First-principles data

| Compound | Space group | Case | Functional | Remark | Result |
|---|---|---|---|---|---|
| NbVN2 | Imm2 | (100) facet, 8.5 Å film | PBEsol | - | average DOS within approximately ±0.2 eV of the Fermi level 0.368 states/eV per atom; DOS spin polarization near EF 13.00 % |
| Pd6BBi2 | Fm-3m | (111) facet, 14.5 Å film | vdW-DF | doubtful | average DOS within approximately ±0.2 eV of the Fermi level 0.492 states/eV per atom |
| Ta2Nb3Ru | Cmmm | (010) facet, 20.4 Å film | PBEsol | - | average DOS within approximately ±0.2 eV of the Fermi level 0.787 states/eV per atom |
| Mg3IrCu | Cmcm | - | PBEsol | - | average DOS within approximately ±0.2 eV of the Fermi level 0.410 states/eV per atom |
| YB2C | Pbam | (100) facet, 10.0 Å film | MS-B86bl | - | average DOS within approximately ±0.2 eV of the Fermi level 0.201 states/eV per atom |
| LaCu2P2 | I4/mmm | (101) facet, 11.0 Å film | r2SCAN | - | average DOS within approximately ±0.2 eV of the Fermi level 0.317 states/eV per atom |
| VCoGe | Pnma | (100) facet, 11.9 Å film | r2SCAN | - | average DOS within approximately ±0.2 eV of the Fermi level 0.594 states/eV per atom |
| LaYBi2 | R-3m | (11-20) facet, 6.8 Å film | PBEsol | - | average DOS within approximately ±0.2 eV of the Fermi level 0.545 states/eV per atom |
| PdIn2 | I4/mcm | - | v2-sregTM | doubtful | average DOS within approximately ±0.2 eV of the Fermi level 0.368 states/eV per atom |
| Ag4Cu | C2/c | - | HISS | - | average DOS within approximately ±0.2 eV of the Fermi level 0.206 states/eV per atom |
| Sc6RhAs2 | P-62m | - | PBEsol | - | average DOS within approximately ±0.2 eV of the Fermi level 1.369 states/eV per atom; Voigt–Reuss–Hill shear modulus 44.27 GPa; polycrystalline Young's modulus (Hill) 114.3 GPa; elastic constant C11 144.3 GPa; elastic constant C12 75.22 GPa; elastic constant C13 64.39 GPa |
| AuAg4In | - | (100) film, about 13 Å thick (on the ordered crystal's own axes), with Ni for the outermost Ag | HSE06 | - | average DOS within approximately ±0.2 eV of the Fermi level 0.278 states/eV per atom |
| Co2Ni | I41/amd | (001) surface, 5.2 Å film | r2SCAN | - | average DOS within approximately ±0.2 eV of the Fermi level 0.679 states/eV per atom; DOS spin polarization near EF -65.89 %; max. atomic spin moment ms 2.053 Bohr magnetons |
| LaPdAuAg | R3m | (11-20) facet, 6.9 Å film | r2SCAN | - | average DOS within approximately ±0.2 eV of the Fermi level 0.457 states/eV per atom |
| V3Te2 | I4/mmm | nanosheet, 3 layers | MS-PBEl | - | average DOS within approximately ±0.2 eV of the Fermi level 0.708 states/eV per atom |
| Y3PtPd2Sn3 | P-62m | (10-10) facet, 19.3 Å film | BEEF-vdW | - | average DOS within approximately ±0.2 eV of the Fermi level 0.513 states/eV per atom |